{"compound": "CoC", "space_group": "Pnma", "system": "on the lattice of CoB", "method": "DFT (r2SCAN)", "density of states within about 0.2 eV of the Fermi energy [states/eV per atom]": 0.617, "spin polarization around the Fermi energy [%]": -9.93, "largest on-site spin moment [Bohr magnetons]": 0.149}
{"compound": "Ti2Zr", "space_group": "P6/mmm", "method": "DFT (PBEsol)", "density of states within about 0.2 eV of the Fermi energy [states/eV per atom]": 1.087, "mean Fermi speed [10⁵ m/s]": 2.524}
{"compound": "SbNbTe4", "space_group": "P-6m2", "system": "at 1 GPa", "method": "DFT (r2SCAN)", "density of states within about 0.2 eV of the Fermi energy [states/eV per atom]": 0.831}
{"compound": "GaBSb2", "space_group": "R3m", "system": "on the lattice of InBSb2", "method": "LDA (VWN)", "density of states within about 0.2 eV of the Fermi energy [states/eV per atom]": 0.122}
{"compound": "zinc-blende BiIn", "method": "AM05", "remark": "doubtful", "density of states within about 0.2 eV of the Fermi energy [states/eV per atom]": 0.090}
{"compound": "ZrBaSb6", "space_group": "C2/m", "system": "-2.4% biaxial strain in the (001) plane", "method": "DFT (PBE)", "density of states within about 0.2 eV of the Fermi energy [states/eV per atom]": 0.346, "energy relative to the unstrained structure [meV/atom]": 5.735, "mean in-plane stress (negative in compression) [GPa]": -1.133}
{"compound": "NbVO4", "space_group": "Cmmm", "system": "+1.6% biaxial strain in the (001) plane", "method": "DFT (PBEsol)", "density of states within about 0.2 eV of the Fermi energy [states/eV per atom]": 0.524, "spin polarization around the Fermi energy [%]": 79.67, "largest on-site spin moment [Bohr magnetons]": 1.447, "energy relative to the unstrained structure [meV/atom]": 5.986, "mean in-plane stress (negative in compression) [GPa]": 5.902}
{"compound": "rock-salt ZrN", "system": "+1.5% biaxial strain in the (001) plane, other dimensions held", "method": "DFT (r2SCAN)", "density of states within about 0.2 eV of the Fermi energy [states/eV per atom]": 0.335, "mean Fermi speed [10⁵ m/s]": 10.14, "energy relative to the unstrained structure [meV/atom]": 10.39, "mean in-plane stress (negative in compression) [GPa]": 9.162}
{"compound": "AlNiPt", "space_group": "P3m1", "method": "r²SCAN+rVV10", "density of states within about 0.2 eV of the Fermi energy [states/eV per atom]": 0.621, "mean Fermi speed [10⁵ m/s]": 4.762}
{"compound": "RuNiAl2", "space_group": "P4/mmm", "system": "-1% biaxial strain in the (110) plane", "method": "DFT (PBE)", "density of states within about 0.2 eV of the Fermi energy [states/eV per atom]": 0.344, "mean Fermi speed [10⁵ m/s]": 5.386}
{"compound": "ReVNb2", "space_group": "P2/m", "system": "+2% uniaxial strain along [010]", "method": "DFT (PBE)", "density of states within about 0.2 eV of the Fermi energy [states/eV per atom]": 0.749, "mean Fermi speed [10⁵ m/s]": 5.017}
{"compound": "1T-PtTe2", "method": "revTPSS", "density of states within about 0.2 eV of the Fermi energy [states/eV per atom]": 0.420}